DFT results

With PBE0-D3(BJ), we obtain for the gas-phase reaction WO2Cl2 → WO2Cl + Cl a W-Cl distance to the leaving ligand in the reactant of 2.246 Å, a total Wiberg-Mayer bond order to the leaving ligand of 0.90, a relaxed force constant of the bond that breaks of 306 N/m, a Bader charge on the leaving ligand in the reactant of -0.51 e and an electronic dissociation energy to unrelaxed fragments of 469 kJ/mol.
With PBE0-D3(BJ), we obtain for the gas-phase reaction WCl2(NMe2)4 → WCl(NMe2)4 + Cl a W-Cl distance to the leaving ligand in the reactant of 2.425 Å, a total Wiberg-Mayer bond order to the leaving ligand of 0.60, a relaxed force constant of the bond that breaks of 130 N/m, a Bader charge on the leaving ligand in the reactant of -0.64 e and an electronic dissociation energy to unrelaxed fragments of 388 kJ/mol.
Calculations on the gas-phase reaction W(NtBu)2Cl2 → W(NtBu)2Cl + Cl with PBE0-D3(BJ) yield a W-Cl distance to the leaving ligand in the reactant of 2.282 Å, a total Wiberg-Mayer bond order to the leaving ligand of 0.81, a relaxed force constant of the bond that breaks of 261 N/m, a Bader charge on the leaving ligand in the reactant of -0.57 e and an electronic dissociation energy to unrelaxed fragments of 473 kJ/mol.